Computed values

| Formula | Theory | Shortest interfacial C–Ru bond, adsorbate C to surface Ru [Å] | Shortest interfacial N–Ru bond, adsorbate N to surface Ru [Å] | Length of the longest C-N bond within the adsorbed species [Å] | d(C–C) in the adsorbate [Å] |
|---|---|---|---|---|---|
| CH3CNHCH2 adsorbed on the Ru (10-15) facet | rev-vdW-DF2 | 2.02 | 2.19 | 1.47 | 1.50 |